Calculated properties

transition-state theory on ωB97M-V//r2SCAN+rVV10 run on a-SiO2 (4.1 OH/nm²), reaction Ru(acac)2(CO)2 → Ru(acac)2(CO)* + CO (Ru(acac)2(CO)2 = bis(acetylacetonato)dicarbonylruthenium) at a full inhibitor layer of bis(dimethylamino)dimethylsilane (bound by SiMe2(NMe2)2 + H* → SiC4H12N* + C2H7N; 2.1 per nm²), surface cell area 1.45 nm², p = 10 Pa (remark: not checked against measurements; one patch of a glass that a learned potential made; the slab has a lower form; with estimated vibrations) finished: base-10 logarithm of the unimolecular rate constant from the adsorbed state in s⁻¹ at 250 °C = -7.2
B3LYP-D4/C-PCM run on second transition state in the aqueous oxidation of the Ge-H bond of Ge(SiH3)2F-H (a cluster model of SiGe) by H2O2, 3 further explicit waters, etchant at 1 mol/L, multistep oxidation; at this point: Ge-O forms, H-O forms, Ge-H breaks and O-O breaks finished: Ge–H_LG distance (LG: leaving group) = 1.623 angstrom, absolute value of the imaginary frequency = 760 cm-1
DD-PBE0 run on single F-for-O substitution in an amorphous oxide with cation composition In:Ga:Zn = 4:2:3, at an O position whose bonds to In were 2.09, 2.19, 2.24 and 2.28 Å long before the defect was created (remark: a learned potential made the glass; not checked against measurements; one site in one model) finished: Ec − ε(+/−) = -0.36 eV
PBE0-D3(BJ)//ωB97X-D3(BJ) run on gas-phase dissociative electron attachment e⁻ + TeMeCl → TeCl + CH3⁻ (remark: not checked against measurements) finished: thermochemical threshold at 0 K = 2.29 eV
rev-vdW-DF2 run on one B-for-Si substitution 5.6 Å deep in ZrSi2(021) with Si termination, axes c < a < b finished: z(B) − z(top atoms of clean surface) = -5.54 angstrom, Δr(B) relative to the lattice site = 0.28 angstrom, minimum B–Si interatomic distance = 2.10 angstrom, B Bader charge = -1.39 e, maximal displacement magnitude among host atoms = 0.22 angstrom
DFT-r2SCAN run on InGaZnO4 in a low-density amorphous state at 4.75 g/cm³, In atom (with a share of the trapped electrons; neighbours O at 2.11 and 2.21 Å; nearest metal Zn at 2.66 Å; 2.28 Å from the defect) at an O vacancy holding one H (charge -1; as H on metal; the missing O was bonded to 2 In and 1 Zn; nearest metals Zn at 1.8 Å, In at 2.3 Å, In at 2.3 Å, Ga at 3.2 Å and Ga at 3.7 Å) (remark: such values missed their lab check, which had only other elements; a learned potential made the glass; metals trap two of the electrons, and in HSE06 such forms are almost never as stable as charge +1) finished: ¹¹⁵In C_Q = 396 MHz, electric field gradient asymmetry parameter = 0.58
transition-state theory on optB88-vdW//r2SCAN+rVV10 run on bare Ru(0001), reaction [C4H10O3P]H* + Ru(EtCp)(dmpd) → [C4H10O3P]Ru(EtCp)* + Hdmpd (Ru(EtCp)(dmpd) = (2,4-dimethylpentadienyl)(ethylcyclopentadienyl)ruthenium) at a full inhibitor layer of butylphosphonic acid (bound by BuPO3H2 → PC4H10O3* + ½ H2; 5.7 per nm²), less one molecule per cell,, 1.57 nm² cell, gas at 10 Pa (remark: not checked against measurements; from a constrained structure, not a true saddle; the final products' energy is unknown; the reference layer relaxed to a lower form; with estimated vibrations) finished: log10(net TOF / s⁻¹) at 150 °C, without competing reactions = -40.1, log10(net TOF / s⁻¹) at 250 °C, without competing reactions = -32.7, log10(net TOF / s⁻¹) at 350 °C, without competing reactions = -27.6
r2SCAN on r2SCAN+rVV10 geometries run on HfAl2O5 in non-crystalline form, one H2O molecule, one amorphous cell, at the diffusion path's bottleneck, nearest atom 1.73 Å from its center in the gas-free matrix, minimum penetrant–matrix distance H–O 1.30 Å (remark: not checked against measurements; a learned potential made the glass; for the intact gas, which may also react with the glass; counted from a lower form of the glass) finished: energy barrier for diffusion along the easiest path through the glass (highest point minus lowest-energy site) = 2.09 eV
PBEsol on rescaled r2SCAN geometries run on copper dialuminide (I4/mcm, tetragonal), freestanding 1.84 nm thick membrane with (110) surface orientation, made, atomic layers: 17, termination: Al on both faces, as-cut spacing to next Al layer: 1.35 Å (remark: this method missed its lab check on elements' work functions) finished: WF = 4.44 eV
DFT-PBEsol run on cobalt (P6_3/mmc, hexagonal), (01-14)-oriented surface, stepped surface with (0001) terraces, unreconstructed (remark: not checked against measurements) finished: surface energy = 2.95 J/m^2; vs experiment: Co (phase not stated): mean surface energy 2.282 J/m² (high temperature, printed temperature unit doubtful)
PBE0-D3(BJ)//ωB97X-D3(BJ) run on gas-phase dissociative ionization e⁻ + Si(NEtMe)(OMe)3 → Si(NEtMe)(OMe)2⁺ + OCH3 + 2 e⁻ (remark: not checked against measurements) finished: thermochemical threshold at 0 K = 10.60 eV
RPBE run on diffusion of H along the fcc Rh Σ5 (310)[001] symmetric tilt GB (remark: the same calculation in r2SCAN missed its lab check) finished: substitutional hydrogen energy relative to the most stable hydrogen state there = 1.09 eV, energy difference between interstitial H and the most stable state of H there = 0.00 eV
r2SCAN-D4/SMD//B3LYP-D4 run on the aqueous cleavage of the Si-O bond of Si(OH)3-OSi(OH)3 (a cluster model of SiO2) by OH⁻ with N(CH3)4⁺, 3 further explicit waters, etchant at 1 mol/L, its parts already together, associative path (remark: this method missed its lab check; the change with temperature is unreliable) finished: log10 of the Eyring rate constant per bond (s⁻¹) at 80 °C and 1 M preassociated etchant = 4.9
DD-r2SCAN run on monoclinic hafnium dioxide, Ba-for-Hf substitution, total magnetic moment 0 μB for q = 0 and 1 μB for q = -1 (remark: one charge is never the lowest (negative U); the host also self-traps holes; such values missed their lab check) finished: vertical excitation energy from the VBM to the defect level, initial charge state 0 = 6.12 eV
r2SCAN+rVV10 run on MgCp2 adsorbed on Si(100)-(2×1), with one H on each dimer atom, coverage 0.85 per nm², intact finished: shortest nonbonded Mg···H distance between adsorbate Mg and surface H = 3.25 angstrom
DFT-r2SCAN run on interstitial C at the asymmetric 104° grain boundary (2 -3 5)/(-1 0 -1) in MnP-type NiSi, site ranked 104 of 147 from the most stable by a learned potential, 0.79 solute atoms per nm² (remark: not checked against measurements; may depend on the cell's size) finished: ΔE_seg relative to the lowest-energy bulk site in NiSi (negative values favor segregation) = 0.01 eV
PW6B95-D3(BJ)//ωB97X-D3(BJ) run on gas-phase reaction Ru(C2H5)Cp(CO)2 + SiH3OH → Ru(OSiH3)Cp(CO)2 + C2H6, second reactant: a molecular model of a lone silanol, in its smallest model; surface modeled: silica (remark: not checked against measurements) finished: ΔrH(298 K) = -11.2 kJ mol⁻¹
transition-state theory on ωB97M(2)//PBE0-D3(BJ) run on the gas-phase reaction SiH2I2 + H2O → SiHI2(OH) + H2 (remark: not checked against measurements; the barrier from the reactants' complex may be much higher) finished: log10 of the rate per molecule in s⁻¹ at a co-reactant partial pressure of 100 Pa and 200 °C = -13.1, log10 of the rate per molecule in s⁻¹ at a co-reactant partial pressure of 100 Pa and 300 °C = -10.3, log10 of the rate per molecule in s⁻¹ at a co-reactant partial pressure of 100 Pa and 400 °C = -8.4
r2SCAN+rVV10 run on a Si dangling bond (backed by three O) near the interface of SiO2 on the polar faces of 4H-SiC, 4.6 Å into the amorphous SiO2 from interface 1, the Si face, (0001), of 4H-SiC against SiO2, total charge 0, reaction: Si-H + NH3 → Si-NH2 + H2 (remark: one path at one site in one model; an end point may not be fully relaxed; the path dips below its start; not checked against measurements) finished: energy of the initial state with respect to a lone neutral passivated site and a free NH3 molecule = -0.24 eV
PBE0-D3(BJ)//ωB97X-D3(BJ) run on gas-phase dissociative ionization e⁻ + Nb(NtBu)Br3 → NbBr3 + NtBu⁺ (rearranged) + 2 e⁻ (remark: not checked against measurements; the double hybrid and the other functionals disagree) finished: thermochemical threshold at 0 K = 11.43 eV
DFT-r2SCAN run on rhodium silicide (Pnma, orthorhombic), off-center N on the Si site (remark: not checked against measurements) finished: formation energy relative to the most stable N site in the extreme Rh-rich limit, where a native defect has zero formation energy = 0.00 eV, formation energy relative to the most stable N site in the extreme Si-rich limit, where a native defect has zero formation energy = 4.07 eV, formation energy relative to the most stable N site, at the midpoint of the chemical potential range = 0.96 eV
DFT-r2SCAN run on Ti (P63/mmc), B trapped at a vacancy, vacancies in equilibrium, under 1 bar each of B2H6 and H2, if no compound forms (remark: not checked against measurements) finished: log₁₀ ceq (dissolved B atoms per host atom, T = 100 °C) = -3.9
r2SCAN ΔSCF on r2SCAN+rVV10 geometries run on (2×2) phase of fcc-site O on Ir(111) at 1/4 ML coverage, Si atom (in C3H9Si; bonded to 3 C, and to O of the surface) of reacted SiHMe3 (split into C3H9Si (on O) and H (on O)), adsorption density 0.98 nm⁻² (remark: its lab check passed, but had no case like this; other products may be lower) finished: Si 2p3/2 XPS peak position on a Fermi-referenced binding-energy scale calibrated with one measured line = 100.82 eV
LAK on r2SCAN geometries run on non-crystalline In–Ga–Zn oxide with [In]:[Ga]:[Zn] = 2:1:2, O atom (bonded to 2 In and 1 Zn; 3.67 Å from the defect) at interstitial H (charge -1; as a hydroxyl; nearest metals Zn at 2.3 Å, Zn at 2.4 Å, In at 2.5 Å, In at 2.7 Å and In at 3.3 Å) (remark: such values missed their lab check; a learned potential made the glass; metals trap two of the electrons, and in HSE06 such forms are almost never as stable as charge +1; includes a lasting rearrangement of the glass) finished: ¹⁷O NMR quadrupolar coupling parameter C_Q = 3.31 MHz